[DFT (PBE)] BaPbTi₂O₆ (No. 38), +1.5% isotropic strain within the (001) plane: mh* (harmonic average over directions) = 1.473 m₀, strain energy per atom = 5.566 meV per atom, average in-plane normal stress (+ tensile, − compressive) = 4.431 GPa